Sc₄TiO₄Se₄(1 1 0) surface (C2/m, #12), 10.1 Å thick film
functional: r2SCAN
E_vac − E_VBM: 5.8 eV

BaSr₄Zn (P4/mmm, #123)
functional: r2SCAN
E_f: 0.0 eV/atom

Pd₃In₂As(1 0 0) surface (Cmc2₁, #36), 11.6 Å thick film
functional: HSE06
remark: doubtful: the cells may differ in a second way, such as a distortion that only some of them made, so their differences needn't come from the stated change
DOS within ~0.2 eV of E_F: 0.445 states/eV per atom

selenium(IV) oxide (P2₁2₁2₁, #19), Cl substituting for O (1-fold site), 1 out of 16
functional: HSE06+D3
cell length a: 4.375 angstrom
lattice parameter b: 5.746 angstrom
unit-cell parameter c: 8.239 angstrom
⟨d_NN⟩ at the dopant site: 2.239 angstrom
per-atom volume change ΔV/V_0: 12.10 %

ordered ZrSe₀.₅Te₁.₅ (P3̄m1, #164)
functional: r2SCAN+D3(BJ)
calculated band gap E_g: 0.0 eV

Cd2Ga8P8SeS (Pm)
functional: GAM
calculated band gap E_g: 1.8 eV

HfNi6Si6 (P6/mmm)
functional: HSE06
DOS within ~0.4 eV of E_F: 0.328 states/eV per atom

Pt2SSe (P-4m2), neutral S vacancy, 32-atom cell, from the pure elements
functional: r2SCAN
formation enthalpy: 3.9 eV

Zr₃NbAl₂C₂ (P3m1, #156)
functional: r2SCAN
DOS within ~0.2 eV of E_F: 0.365 states/eV per atom

AgBi₂O₃F(0 1 0) surface (P2₁/m, #11), 8.9 Å thick film
functional: HSEsol+SOC
calculated band gap E_g: 2.8 eV

Au₃Cu (Pm3̄m, #221), Na substituting for Cu, 1 out of 8
functional: optPBE-vdW
remark: doubtful: it includes the strain energy of another functional's geometry
substitutional energy: -0.8 eV

MgPb₄S₅ (C2/m, #12), Au substituting for Pb (site 1 of 2), 1 out of 12
functional: r2SCAN
remark: doubtful
substitutional energy: 2.1 eV

Sr2CuCrO3S (P4/nmm), (100) surface, 7.7 Å film
functional: r2SCAN
largest atomic spin magnetic moment: 2.464 μ_B

Sn₂Si₅CGe₆ (P1, #1), neutral Si vacancy (site 5 of 5), 28-site supercell, all Δμ = 0 relative to the elemental phases
functional: HSE06
remark: doubtful: it includes the strain energy of another functional's geometry
formation enthalpy: 1.2 eV

CaY₃Si₈ (P4̄m2, #115), neutral Si vacancy (site 2 of 4), calculated in a cell of 48 atoms
functional: r2SCAN
mean outward relaxation of the nearest neighbours around the defect: -0.185 angstrom
displacement d_max of the most displaced host atom: 0.190 angstrom

La3Rh2Pt7 (C2/m), neutral Pt vacancy (7-fold site), 36-atom cell, from the pure elements
functional: r2SCAN
formation enthalpy: 2.3 eV

Hf₂Ti₃CN₄ (I4mm, #107), P substituting for N (site 2 of 4), 1 out of 20
functional: r2SCAN
remark: doubtful
substitutional energy: 4.4 eV

Ti2Mo2SeTe7 (P3m1), P substituting for Te (site 2 of 7), 1 in 21
functional: rVV10
substitutional energy: 0.4 eV

Sn₂WMoS₈ (P6̄m2, #187)
functional: PBEsol+SOC
calculated energy gap between occupied and unoccupied states: 0.029 eV

TaSn₂S₄Se₂ (P3̄m1, #164), Al substituting for Sn, 1 out of 8
functional: r2SCAN+D3(BJ)
substitutional energy: -1.1 eV

Zr₃C₂N (P3̄m1, #164)
functional: HSE06
remark: doubtful: it includes the strain energy of another functional's geometry
E_f: -1.3 eV/atom

FeCoZn, (110) film, about 10 Å thick
functional: PBEsol
work function Φ: 5.0 eV

CdHg2Se2Te (Cmc21), (100) surface, 13.2 Å film
functional: HSE06
E_vac − E_VBM: 5.8 eV

Mn₃CoSi₄ (R3, #146), Ir substituting for Co, 1 out of 4
functional: r2SCAN
cell length a: 6.430 angstrom
unit-cell parameter c: 7.839 angstrom
⟨d_NN⟩ (dopant site, 13-fold coordination): 2.654 angstrom
per-atom volume change ΔV/V_0: 1.702 %